| Crystal | Method | Remark | Rate per path of descending the step by exchange (25 °C) [s⁻¹] | Rate per path of descending the step by exchange (100 °C) [s⁻¹] | Rate per path of descending the step by exchange (250 °C) [s⁻¹] | Rate per path of descending the step by exchange (400 °C) [s⁻¹] |
|---|---|---|---|---|---|---|
| isolated Zn adatom at the B-type step (triangular microfacet) on Hf(0001) | transition-state theory on r2SCAN+rVV10 with PBEsol's prefactor | this method missed its lab check on barriers; the slab's magnetism may be an artefact; the prefactor is assumed, and may be tenfold off | 14 | 2600 | 950000 | 2.5e+07 |